First-principles data

DFT (PBEsol) gives TaNb3B4 in Pm-3m (under uniaxial strain of +1.6% in the [110] direction, other dimensions fixed) a density of states within about 0.2 eV of the Fermi level of 0.219 states/eV per atom, an energy relative to the unstrained cell of 4.289 meV/atom and a uniaxial stress, positive in tension of 7.029 GPa.

r2SCAN+rVV10 predicts that TiV5W2 in I4/mmm has a density of states within about 0.2 eV of the Fermi level of 1.443 states/eV per atom.

r2SCAN meta-GGA predicts that WFeNi6 in P4/mmm (under 10 GPa) has a density of states within about 0.2 eV of the Fermi level of 0.882 states/eV per atom, a spin polarisation near the Fermi level of -10.81 % and a largest spin moment on one atom of 3.228 μB.

r2SCAN+rVV10 gives hexagonal Ge2Sb2Te5 in P-3m1 (remark: doubtful: the k-mesh, or the interpolation on it, may be too coarse) a density of states within about 0.2 eV of the Fermi level of 0.100 states/eV per atom.

DFT (PBEsol) predicts that Nb3B4 in Immm has a density of states within about 0.2 eV of the Fermi level of 0.287 states/eV per atom.

MS1 gives Mn6ZnGeN2 in P4/mmm (remark: doubtful: the cell isn't fully relaxed) a density of states within about 0.2 eV of the Fermi level of 0.555 states/eV per atom, a spin polarisation near the Fermi level of -5.06 % and a largest spin moment on one atom of 3.362 μB.

DFT-LDA gives NiAs-type niobium(II) sulfide (under 7.5 GPa) a density of states within about 0.2 eV of the Fermi level of 0.614 states/eV per atom and a mean Fermi velocity of 5.460 10⁵ m/s.

vdW-DF-cx predicts that L21 AuAgZn2 has a density of states within about 0.2 eV of the Fermi level of 0.231 states/eV per atom, a mean Fermi velocity of 14.69 10⁵ m/s, a shear modulus (Hill average) of 37.43 GPa, a Young's modulus (Hill average) of 103.4 GPa, an elastic constant C11 of 156.6 GPa and an elastic constant C12 of 138.9 GPa.

SOGGA predicts that Ru6BSi2 in P-62m has a density of states within about 0.2 eV of the Fermi level of 0.747 states/eV per atom.

DFT (PBEsol) gives Zr3Co2Cu in P4/mmm (+1% (001) biaxial strain) a density of states within about 0.2 eV of the Fermi level of 0.905 states/eV per atom, an energy relative to the unstrained cell of 1.364 meV/atom and a mean in-plane stress, positive in tension of 1.925 GPa.

TM predicts that Sn2Pb3Si3 in Amm2 (-0.75% (001) biaxial strain) (remark: doubtful: the k-mesh, or the interpolation on it, may be too coarse) has a density of states within about 0.2 eV of the Fermi level of 0.140 states/eV per atom.

r2SCAN+rVV10 gives Ta3Ni in Pm-3n a density of states within about 0.2 eV of the Fermi level of 0.920 states/eV per atom.

DFT-LDA gives Fe5Ge in P-3m1 (with the lattice vectors of Fe5Sn) a density of states within about 0.2 eV of the Fermi level of 0.906 states/eV per atom, a spin polarisation near the Fermi level of -22.36 % and a largest spin moment on one atom of 2.472 μB.

DFT (PBEsol) predicts that Mg3NbAu4 in P4/mmm (-1% (001) biaxial strain) (remark: doubtful: the k-mesh, or the interpolation on it, may be too coarse) has a density of states within about 0.2 eV of the Fermi level of 0.422 states/eV per atom.

MS-PBEl predicts that Zr6CrAs2 in P-62m has a density of states within about 0.2 eV of the Fermi level of 0.834 states/eV per atom.

HSE06 hybrid DFT predicts that TaNiGa in Cmcm (-3% biaxial strain in the (010) plane) has a density of states within about 0.2 eV of the Fermi level of 0.277 states/eV per atom.

DFT-LDA predicts that Sc4FeAl3 in P4/mmm (+2.4% (001) biaxial strain, out-of-plane dimension fixed) has a density of states within about 0.2 eV of the Fermi level of 0.459 states/eV per atom.

DFT (PBEsol) gives CrFe2Al in P4/mmm a density of states within about 0.2 eV of the Fermi level of 1.159 states/eV per atom and a mean Fermi velocity of 1.923 10⁵ m/s.

r2SCAN+SOC gives Ba2SrFeS6 in I4/m a density of states within about 0.2 eV of the Fermi level of 0.498 states/eV per atom, a largest spin moment on one atom of 2.539 μB and a largest orbital moment on one atom, in size of 0.028 μB.

HSE06 hybrid DFT gives CoMnNi4 in Pm a density of states within about 0.2 eV of the Fermi level of 0.230 states/eV per atom, a spin polarisation near the Fermi level of -4.78 % and a largest spin moment on one atom of 3.799 μB.

r2SCAN-L predicts that Cu2ZnSi2 in C2/m (-1% (001) biaxial strain) has a density of states within about 0.2 eV of the Fermi level of 0.290 states/eV per atom.

DFT (PBEsol) predicts that Ru3CoAgAl4 in Fmm2 (+2.4% (001) biaxial strain) (remark: doubtful: the average over energy may be far from the value at the Fermi level itself, and can even change the other way) has a density of states within about 0.2 eV of the Fermi level of 0.785 states/eV per atom.

AM05 predicts that NiFe3O6 in Cmmm (-4.5% [001] uniaxial strain) has a density of states within about 0.2 eV of the Fermi level of 0.778 states/eV per atom, a spin polarisation near the Fermi level of 6.65 % and a largest spin moment on one atom of 2.997 μB.

DFT (PBEsol) predicts that Y2Pt2Ga3 in C2/m (with the lattice vectors of Y2Ni2Ga3) has a density of states within about 0.2 eV of the Fermi level of 0.640 states/eV per atom.

SCAN predicts that AuAg2Sn4 in C2/m has a density of states within about 0.2 eV of the Fermi level of 0.379 states/eV per atom.

r2SCAN+D3(BJ) predicts that Hf2ZrO in Cc (+1% (001) biaxial strain) has a density of states within about 0.2 eV of the Fermi level of 0.305 states/eV per atom, an energy relative to the unstrained cell of 3.214 meV/atom and a mean in-plane stress, positive in tension of 2.907 GPa.

r2SCAN meta-GGA gives Y4Rh3Pt in P4/mmm (+3% (110) biaxial strain, out-of-plane dimension fixed) a density of states within about 0.2 eV of the Fermi level of 0.510 states/eV per atom and a mean in-plane stress, positive in tension of 6.950 GPa.

r2SCAN meta-GGA gives Fe7Al in Fm-3m (on the lattice of Ni7Al) a density of states within about 0.2 eV of the Fermi level of 0.639 states/eV per atom, a spin polarisation near the Fermi level of -49.31 %, an elastic constant C11 of 189.1 GPa, an elastic constant C12 of 304.8 GPa, an elastic constant C44 of 100.5 GPa and a largest spin moment on one atom of 2.691 μB.

r2SCAN+rVV10+SOC gives La2AgAuIn4 in Amm2 a density of states within about 0.2 eV of the Fermi level of 0.417 states/eV per atom.

N12 gives Hf3VNi4 in P4/mmm a density of states within about 0.2 eV of the Fermi level of 1.111 states/eV per atom, a spin polarisation near the Fermi level of 3.48 %, a largest spin moment on one atom of 0.969 μB, a magnetocrystalline anisotropy per volume (positive for an easy axis) of 0.164 MJ/m³ and an orbital moment of the most magnetic element of 0.008 μB.

HSE06 hybrid DFT predicts that CrFeH in Pmma has a density of states within about 0.2 eV of the Fermi level of 0.472 states/eV per atom.

DFT (PBEsol) predicts that Ta5Al2C3 in R-3m has a density of states within about 0.2 eV of the Fermi level of 0.202 states/eV per atom.